Simulation summary

| Crystal | Symmetry | Theory | Result |
|---|---|---|---|
| η-CCo3Mo3 | - | r2SCAN | principal EFG component Vzz at the Mo site -7.96 ×10²¹ V/m²; molybdenum electric field gradient (EFG) asymmetry parameter 0.76; magnitude of e²qQ/h at the Mo site 4.23 MHz; highest pure quadrupole resonance frequency of molybdenum 1.17 MHz; principal EFG component Vzz at the C site 0.05 ×10²¹ V/m²; carbon electric field gradient (EFG) asymmetry parameter 0.00 |
| PtSnSe | P213 | r2SCAN | principal EFG component Vzz at the Sn site 22.5 ×10²¹ V/m²; tin electric field gradient (EFG) asymmetry parameter 0.00; principal EFG component Vzz at the Se site -5.50 ×10²¹ V/m²; selenium electric field gradient (EFG) asymmetry parameter 0.00 |
| SrPaO2N | I4/mcm | r2SCAN | principal EFG component Vzz at the Sr site -6.77 ×10²¹ V/m²; strontium electric field gradient (EFG) asymmetry parameter 0.00; magnitude of e²qQ/h at the Sr site 49.9 MHz; highest pure quadrupole resonance frequency of strontium 8.32 MHz; principal EFG component Vzz at the Pa site -3.23 ×10²¹ V/m²; protactinium electric field gradient (EFG) asymmetry parameter 0.00 |
| Pd8Sn2S | Immm | r2SCAN | principal EFG component Vzz at the Sn site -7.59 ×10²¹ V/m²; tin electric field gradient (EFG) asymmetry parameter 0.19; principal EFG component Vzz at the S site -1.10 ×10²¹ V/m²; sulfur electric field gradient (EFG) asymmetry parameter 0.68; magnitude of e²qQ/h at the S site 1.85 MHz; highest pure quadrupole resonance frequency of sulfur 0.992 MHz |
| KCeInSe3 | P21/m | r2SCAN+rVV10 | principal EFG component Vzz at the K site -1.52 ×10²¹ V/m²; potassium electric field gradient (EFG) asymmetry parameter 0.90; magnitude of e²qQ/h at the K site 2.22 MHz; highest pure quadrupole resonance frequency of potassium 1.25 MHz; principal EFG component Vzz at the In site -6.00 ×10²¹ V/m²; indium electric field gradient (EFG) asymmetry parameter 0.80 |
| BaCl6PuTl | Cc, no. 9 | r2SCAN+U | principal EFG component Vzz at the Tl site 1.36 ×10²¹ V/m²; thallium electric field gradient (EFG) asymmetry parameter 0.47; principal EFG component Vzz at the Ba site 6.58 ×10²¹ V/m²; barium electric field gradient (EFG) asymmetry parameter 0.17; magnitude of e²qQ/h at the Ba site 37.6 MHz; highest pure quadrupole resonance frequency of barium 18.9 MHz |
| B3N6NaRa4 | Im-3m, no. 229 | r2SCAN | principal EFG component Vzz at the Na site 0.00 ×10²¹ V/m²; principal EFG component Vzz at the Ra site -18.6 ×10²¹ V/m²; radium electric field gradient (EFG) asymmetry parameter 0.00; principal EFG component Vzz at the B site -3.36 ×10²¹ V/m²; boron electric field gradient (EFG) asymmetry parameter 0.00; magnitude of e²qQ/h at the B site 3.30 MHz |
| C26H14Cl2N2O4 | P-1, no. 2 | r2SCAN+rVV10 | principal EFG component Vzz at the N site 2.37 ×10²¹ V/m²; nitrogen electric field gradient (EFG) asymmetry parameter 0.82; magnitude of e²qQ/h at the N site 1.17 MHz; highest pure quadrupole resonance frequency of nitrogen 1.12 MHz; principal EFG component Vzz at the Cl site 34.5 ×10²¹ V/m²; chlorine electric field gradient (EFG) asymmetry parameter 0.12 |
| Cu3Ge2Sc | C2/m, no. 12 | r2SCAN | principal EFG component Vzz at the Sc site 1.13 ×10²¹ V/m²; scandium electric field gradient (EFG) asymmetry parameter 0.13; magnitude of e²qQ/h at the Sc site 6.03 MHz; highest pure quadrupole resonance frequency of scandium 1.29 MHz |
| La2SbS5Br | Pnma | r2SCAN | principal EFG component Vzz at the Sb site -28.0 ×10²¹ V/m²; antimony electric field gradient (EFG) asymmetry parameter 0.77; magnitude of e²qQ/h at the Sb site 368 MHz; highest pure quadrupole resonance frequency of antimony 101 MHz; principal EFG component Vzz at the Br site -1.68 ×10²¹ V/m²; bromine electric field gradient (EFG) asymmetry parameter 0.71 |
| Li4Np3Se8V | R-3m, no. 166 | r2SCAN | principal EFG component Vzz at the V site -1.17 ×10²¹ V/m²; vanadium electric field gradient (EFG) asymmetry parameter 0.00; magnitude of e²qQ/h at the V site 1.47 MHz; highest pure quadrupole resonance frequency of vanadium 0.315 MHz |
| La2Si2Y | P4/mbm, no. 127 | r2SCAN | principal EFG component Vzz at the La site 11.2 ×10²¹ V/m²; lanthanum electric field gradient (EFG) asymmetry parameter 0.10; magnitude of e²qQ/h at the La site 55.9 MHz; highest pure quadrupole resonance frequency of lanthanum 12.0 MHz; principal EFG component Vzz at the Y site 6.48 ×10²¹ V/m²; yttrium electric field gradient (EFG) asymmetry parameter 0.00 |
| FSi3Sr5 | I4/mcm, no. 140 | r2SCAN | principal EFG component Vzz at the F site 0.69 ×10²¹ V/m²; fluorine electric field gradient (EFG) asymmetry parameter 0.00 |
| C12H8FN3 | P-1 | r2SCAN+rVV10 | principal EFG component Vzz at the F site 26.5 ×10²¹ V/m²; fluorine electric field gradient (EFG) asymmetry parameter 0.22 |
| B2HfRh5Sc2 | P4/mbm, no. 127 | r2SCAN | principal EFG component Vzz at the Sc site 1.07 ×10²¹ V/m²; scandium electric field gradient (EFG) asymmetry parameter 0.51; magnitude of e²qQ/h at the Sc site 5.68 MHz; highest pure quadrupole resonance frequency of scandium 1.18 MHz; principal EFG component Vzz at the Hf site 1.08 ×10²¹ V/m²; hafnium electric field gradient (EFG) asymmetry parameter 0.00 |
| YZr4Ru5 | P4/mmm | r2SCAN | principal EFG component Vzz at the Y site -2.60 ×10²¹ V/m²; yttrium electric field gradient (EFG) asymmetry parameter 0.00 |